Computed values

According to DFT-r2SCAN, Mo/AlGaN2(10-10) has an interfacial energy of 1.93 J m-2. According to DFT-r2SCAN, Tm on AlGaSb2(001) has an interfacial energy of -2.00 J m-2. According to DFT-r2SCAN, Ni3Ge on β-Ga2O3(010) has an interfacial energy of 2.15 J m-2. According to DFT-r2SCAN, ScCu/4H-SiC(0001) has an interfacial energy of 0.93 J m-2. According to DFT-r2SCAN, VSi2 on InAs(110) has an interfacial energy of 1.55 J m-2. According to DFT-r2SCAN, CuS/6H-SiC(000-1) has an interfacial energy of 0.47 J m-2. At the DFT-r2SCAN level, NbC/In2AsP(001) shows an interfacial energy of 0.74 J m-2. According to DFT-r2SCAN, Y5Si3/InGaP2(001) has an interfacial energy of -1.18 J m-2. According to DFT-r2SCAN, NiBi2/H-terminated diamond(001) has an interfacial energy of 0.65 J m-2. At the DFT-r2SCAN level, HfMo2/Si(001) shows an interfacial energy of 0.30 J m-2. At the DFT-r2SCAN level, Au3Cu on Ge(001) shows an interfacial energy of 0.57 J m-2. According to DFT-r2SCAN, TiNi/Si(111) has an interfacial energy of -0.37 J m-2. At the DFT-r2SCAN level, ZrZn2/ZnO(10-10) shows an interfacial energy of -0.51 J m-2. At the DFT-r2SCAN level, Rh2Sn/6H-SiC(000-1) shows an interfacial energy of 0.76 J m-2. At the DFT-r2SCAN level, VAu2/GaN(0001) shows an interfacial energy of 1.26 J m-2. According to DFT-r2SCAN, RhPb/BP(001) has an interfacial energy of 0.77 J m-2. At the DFT-r2SCAN level, Re/BP(110) shows an interfacial energy of 1.86 J m-2. At the DFT-r2SCAN level, NbRh/AlGaN2(10-10) shows an interfacial energy of 0.72 J m-2. At the DFT-r2SCAN level, Pd/GaAs(001) shows an interfacial energy of -1.18 J m-2. At the DFT-r2SCAN level, NbPt2/ZnTe(110) shows an interfacial energy of 1.15 J m-2. At the DFT-r2SCAN level, HfRh3 on GaN(0001) shows an interfacial energy of 1.41 J m-2. At the DFT-r2SCAN level, ScGa/SiGe(110) shows an interfacial energy of -0.14 J m-2. At the DFT-r2SCAN level, Ag3Sb/InP(001) shows an interfacial energy of 0.59 J m-2. According to DFT-r2SCAN, ZrRh3 on SiGe(110) has an interfacial energy of -0.72 J m-2.